compound & space group & functional & result \\
\hline
La₄Ge₂Sb & I4̄2d & r2SCAN & mean Bader atomic volume of lanthanum 25.3 Å³; mean Bader atomic volume of germanium 36.3 Å³; mean Bader atomic volume of antimony 41.2 Å³ \\
NpGdCl₆ & C2 & r²SCAN+rVV10 & enthalpy of formation -2.51 eV per atom \\